DFT results

According to r²SCAN, the (100) surface of CaRh2GeP (I4mm) (8.0 Å film) has a density of states within about 0.2 eV of the Fermi level of 0.573 states/eV per atom.